Computed values

HSEsol gives a neutral vacancy on the W sublattice in wolframite-type manganese tungstate (24 atoms per supercell) a computed widest gap near the Fermi level of 1.713 eV, a computed gap between filled and empty levels of 1.713 eV, a net spin moment of the cell of 14 μB and a largest spin moment on one atom of 3.841 μB. DFT (r2SCAN) predicts that a neutral Fe vacancy in LiLa2FeO6 [R-3] (40-atom cell) (remark: not the ground state) has a computed widest gap near the Fermi level of 0.675 eV and a computed gap between filled and empty levels of 0.675 eV.